Calculations on Sc5Ga4 (C2/m, No. 12) with DFT-HSE06 yield a calculated band gap of 0.00 eV.

With DFT-PBEsol, we obtain for Cr3HfCN3 (P4/mmm) a ΔE_f of -0.57 eV atom⁻¹.

Calculations on Li2RhGa (F-43m, No. 216) ((001) biaxial strain, ε = -2.4%) with DFT-HSE06 yield a DOS near E_F (about ±0.2 eV) of 0.260 states/eV per atom, an average band velocity magnitude at E_F of 9.548 10⁵ m/s and an average of the two in-plane principal stresses (tension taken as positive) of -1.219 GPa.

With DFT-HSE06, we obtain for Li2O (Pnma) a lattice parameter along the a axis of 5.046 angstrom, a b-axis length of 3.085 angstrom, a unit-cell edge length c of 5.814 angstrom, a crystallographic density D_x of 2.193 g/cc, a mean nearest-neighbor separation of 1.938 angstrom and a shortest O–neighbor distance in the first coordination shell of 1.938 angstrom. In experiments on Li2O (Fm-3m), the density is 2010 kg/m³ (298 K, theoretical density).

Calculations on Hf4MgN2Te (P-6m2, No. 187) with DFT-PBEsol yield a ΔE_f of -1.05 eV atom⁻¹.

With BEEF-vdW, we obtain for MgPbZn2Se4 (I-42m, No. 121) a hole conductivity effective mass (directional harmonic mean) of 0.818 m_e.

Calculations on Si4CSn3 (Cm, No. 8) with DFT (LDA) (remark: doubtful: it includes the strain energy of another functional's geometry) yield a ΔE_f of 0.36 eV atom⁻¹.

With TASK, we obtain for MgY2SiO6 (R-3, No. 148) a conduction-band effective mass of 1.21 m_e.

With PET-OMAD-S+D3(BJ) (machine-learned potential), we obtain for Bi4Te3S3 (Cm, No. 8) a bulk modulus of 40 GPa.

With DFT-r2SCAN, we obtain for ScInS2 (R-3m) a lattice parameter along the a axis of 3.757 angstrom, a unit-cell edge length c of 22.30 angstrom, a crystallographic density D_x of 4.091 g/cc and a mean nearest-neighbor separation of 2.738 angstrom.

With DFT-r2SCAN, we obtain for Sn2PbBi2 (I4/mmm, No. 139) a V/N of 31.8 Å^3/atom.

With DFT-PBEsol, we obtain for MoRu8 (I4/mmm, No. 139) a V/N of 13.6 Å^3/atom.